Calculated properties

[PBE0-D3(BJ)] gaseous TiPhCl3: Ti-C internuclear separation (center-ligand) = 2.015 Å, Ti-Cl internuclear separation (center-ligand) = 2.179 Å, q_IAO of the central Ti = 1.23 e, QTAIM charge on the central Ti = 2.02 e
[ωB97X-D3(BJ)] gaseous TiMeF⁺, doublet, cation of: fluoro(methyl)titanium: r(Ti-C) = 2.004 Å, r(Ti-F) = 1.725 Å, C–Ti–F valence angle = 119 deg
[ωB97X-D3(BJ)] reactant complex of the gas-phase ligand exchange Ti(CH3)2Cp2 + AlH3 → TiH(CH3)Cp2 + AlH2(CH3), in the singlet electronic state: Ti–C distance (bond broken in the reaction) = 2.17 Å, Mayer bond order of the Ti–C bond broken in the reaction = 0.91, Al–H distance (bond broken in the reaction) = 1.60 Å, Mayer bond order of the Al–H bond broken in the reaction = 0.94, distance between the Ti and H atoms that become bonded in the reaction = 4.79 Å, MBO of the Ti–H bond that forms in the reaction = 0.00
[ωB97X-D3(BJ)] TiCl₄ + Zn(C₂H₅)₂ → Ti(C₂H₅)Cl₃ + Zn(C₂H₅)Cl (gas-phase ligand exchange): length of the newly formed Ti–C bond in the first product = 2.01 Å, MBO of the newly formed Ti–C bond in product 1 = 1.14, Hirshfeld atomic charge of titanium in product 1 = 0.44 e, Zn-Cl distance (new bond, second product) = 2.11 Å, Mayer bond order of the new Zn-Cl bond in the second product = 1.02, q(Zn) (Hirshfeld, second product) = 0.50 e
[ωB97X-D3(BJ)] gaseous TiPhCl3⁻, doublet, anion of: trichloro(phenyl)titanium: Ti–C interatomic distance (central atom to ligand) = 2.109 Å, minimum center–ligand bond length r(Ti–Cl) = 2.288 Å, max. central atom-ligand distance d(Ti-Cl) = 2.296 Å, smallest ∠(C–Ti–Cl) = 102 deg, largest carbon–titanium–chlorine bond angle = 107 deg, smallest Cl–Ti–Cl bond angle = 107 deg
[ωB97X-D3(BJ)] the transition state of the gas-phase protolysis Ti(CH3)Cl3 + HCl → TiCl4 + CH4, singlet path: bond-breaking Ti···C distance = 2.17 Å, Ti-C Mayer bond order (breaking bond) = 0.91, bond-breaking H···Cl distance = 1.42 Å, H-Cl Mayer bond order (breaking bond) = 0.63, forming Ti–Cl bond length = 2.61 Å, Mayer bond order of the forming Ti-Cl bond = 0.51
[ωB97X-D3(BJ)] gaseous TiMe2, name: dimethyltitanium: Ti–C interatomic distance (central atom to ligand) = 2.114 Å, C–Ti–C interatomic angle = 123 deg
[ωB97X-D3(BJ)] gaseous TiMeCl3⁺, doublet, cation of: trichloro(methyl)titanium: r(Ti-C) = 2.362 Å, Ti–Cl interatomic distance (central atom to ligand) = 2.112 Å, C–Ti–Cl valence angle = 104 deg, Cl–Ti–Cl interatomic angle = 114 deg